- CsNa3Mn2F12 (space group P-4m2, No. 115): PBE+U net magnetization 0.3 μ_B/atom
- TiZr2Se6 (space group Immm, No. 71): PBE net magnetization 0.1 μ_B/atom
- Mn2AuAl (space group Pmmm, No. 47), -0.75% equibiaxial strain in (001): r2SCAN net magnetization 1.8 μ_B/atom
- LaFeAl2O6 (space group I-42m, No. 121): PBEsol (remark: not the ground state) net magnetization 0.5 μ_B/atom